{"formula": "SiC", "sg": "Cm, no. 8", "xc": "r2SCAN meta-GGA", "density of electronic states g(E) within roughly 0.2 eV on either side of the Fermi level [states/eV per atom]": 0.141}
{"formula": "fcc Ti", "xc": "RPBE", "density of electronic states g(E) within roughly 0.4 eV on either side of the Fermi level [states/eV per atom]": 1.679}
{"formula": "HfAs", "sg": "Fm-3m, no. 225", "xc": "DFT (PBE)", "elastic constant C44 [GPa]": 30.57, "Hill-averaged Poisson ratio": 0.297, "isotropic aggregate V_P [km/s]": 4.426, "polycrystalline transverse sound velocity [km/s]": 2.381, "elastic-constant Debye temperature T_D [K]": 291.6}
{"formula": "WNbSe4", "sg": "P-6m2, no. 187", "xc": "PBE+D3(BJ)", "ΔH_f [eV atom⁻¹]": -0.7}
{"formula": "Au2Cu2InSb", "sg": "I4mm", "xc": "MACE-MPA-0 (machine-learned potential)", "remark": "without LO-TO splitting", "ω_max(Γ) [cm⁻¹]": 157}
{"formula": "AsNbO4", "sg": "P-1, no. 2", "xc": "r2SCAN meta-GGA", "calculated E_g (direct) [eV]": 2.608}
{"formula": "AlInO3", "sg": "R32, no. 155", "case": "-2% equibiaxial strain in (10-10)", "xc": "DFT (PBEsol)", "calculated band-gap energy [eV]": 2.6}
{"formula": "TiSr2GeO6", "sg": "Fm-3m, no. 225", "xc": "DFT (PBEsol)", "G_Hill [GPa]": 119.6, "E_VRH [GPa]": 295.4, "elastic constant C11 [GPa]": 327.8, "elastic constant C12 [GPa]": 115.1, "elastic constant C44 [GPa]": 129.3}
{"formula": "CuAu-type PtNi", "case": "non-spin-polarized", "xc": "DFT (PBEsol)", "energy with respect to the ferromagnetically initialized state [meV per Ni atom]": 21.59}
{"formula": "Pb3SiGe4", "sg": "P3m1, no. 156", "xc": "PBEsol+D3(BJ)", "density of electronic states g(E) within roughly 0.2 eV on either side of the Fermi level [states/eV per atom]": 0.151}
{"formula": "Al2CuNi", "sg": "P4/mmm, no. 123", "xc": "DFT (PBEsol)", "unit-cell edge length a [Å]": 2.893, "cell parameter along the c axis [Å]": 5.846, "mass per unit volume [g/cm3]": 5.978, "average nearest-neighbor distance [Å]": 2.497, "shortest Cu nearest-neighbour distance [Å]": 2.551, "distance from copper to the furthest atom in its first coordination sphere [Å]": 2.551}
{"formula": "Ga3As2Sb", "sg": "Cm, no. 8", "xc": "DFT (PBE)", "volume per atom [Å³/atom]": 26}
{"formula": "MgSiAs2", "sg": "Pna21", "xc": "vdW-DF-cx", "ΔH_f [eV atom⁻¹]": -0.3}
{"formula": "Cu2SeBr2", "sg": "Pmmm, no. 47", "case": "at 2 gigapascals", "xc": "DFT-LDA", "density of electronic states g(E) within roughly 0.2 eV on either side of the Fermi level [states/eV per atom]": 0.684}
{"formula": "Zr2SSe3", "case": "sheet", "xc": "HSE03", "calculated band-gap energy [eV]": 1.5}
{"formula": "HSbTe3", "sg": "R-3, no. 148", "xc": "DFT (PBEsol)", "density of electronic states g(E) within roughly 0.2 eV on either side of the Fermi level [states/eV per atom]": 0.482}
{"formula": "RuSnSr2O6", "sg": "I4/m, no. 87", "xc": "DFT (PBEsol)", "remark": "doubtful", "cell parameter along the c axis [Å]": 8.099, "average Sn-site bond length (6 nearest neighbors) [Å]": 2.052}
{"formula": "BiInAu10", "sg": "C2, no. 5", "case": "-0.5% equibiaxial strain in (100)", "xc": "DFT (PBEsol)", "calculated band-gap energy [eV]": 0.0}
{"formula": "FeCrCl4", "sg": "Cm, no. 8", "case": "+1.2% equibiaxial strain in (001)", "xc": "rev-vdW-DF2", "unit-cell edge length a [Å]": 6.371, "lattice constant b [Å]": 3.500, "cell parameter along the c axis [Å]": 11.50, "mass per unit volume [g/cm3]": 3.236, "average nearest-neighbor distance [Å]": 2.425, "shortest Fe nearest-neighbour distance [Å]": 2.462}
{"formula": "Cd2Zn2S3Te", "sg": "P3m1", "xc": "DFT (PBE)", "volume per atom [Å³/atom]": 25}
{"formula": "cubic SrF2", "xc": "DFT (PBEsol)", "remark": "without LO-TO splitting", "ω_max(Γ) [cm⁻¹]": 283, "measured": "highest zone-centre phonon 383 cm⁻¹ (fluorite, 300 K)"}
{"formula": "CrAgCs2Cl6", "sg": "P-3m1, no. 164", "xc": "DFT (PBE)", "elastic constant C33 [GPa]": 25.55, "elastic constant C44 [GPa]": 1.45, "maximum spin magnetic moment on a single atom [μ_B]": 2.865}
{"formula": "PbP", "case": "sheet", "xc": "PBE0@PBE", "IP [eV]": 5.7}
{"formula": "HgAgSbS3", "sg": "Cc, no. 9", "xc": "mBJ", "conduction-band effective mass [m_0]": 0.76}
{"formula": "SnCdO2", "sg": "P4mm, no. 99", "case": "constrained to the MgSnO2 lattice", "xc": "HSE06@PBE", "calculated band-gap energy [eV]": 1.0}
{"formula": "SiIn", "sg": "I-4m2, no. 119", "xc": "DFT (PBEsol)", "mass per unit volume [g/cm3]": 5.754, "average nearest-neighbor distance [Å]": 2.754, "unit-cell edge length a [Å]": 5.310, "cell parameter along the c axis [Å]": 2.925, "average In-site bond length (6 nearest neighbors) [Å]": 2.811}
{"formula": "Cd5MgSe3Te3", "sg": "P3m1, no. 156", "xc": "DFT (PBEsol)", "elastic-constant Debye temperature T_D [K]": 171.0}
{"formula": "BaSrPbZrO6", "sg": "F-43m", "xc": "DFT (PBEsol)", "conduction-band effective mass [m_0]": 0.37}
{"formula": "Fe2BiTiO6", "sg": "R3, no. 146", "xc": "SCAN", "remark": "not the ground state", "density of electronic states g(E) within roughly 0.2 eV on either side of the Fermi level [states/eV per atom]": 0.459, "spin polarization P close to the Fermi level [%]": -100, "maximum spin magnetic moment on a single atom [μ_B]": 3.913}
{"formula": "AlCuPt", "sg": "P3m1, no. 156", "case": "at 9 gigapascals", "xc": "rev-vdW-DF2", "calculated band-gap energy [eV]": 0.0}
{"formula": "SrMnGe3O9", "sg": "P-6c2", "xc": "r2SCAN meta-GGA", "net magnetic moment μ [Bohr magnetons per atom]": 0.0}
{"formula": "AuGaSeTe", "sg": "P4/mmm", "xc": "MACE-MPA-0 (machine-learned potential)", "ΔH_f [eV atom⁻¹]": -0.2}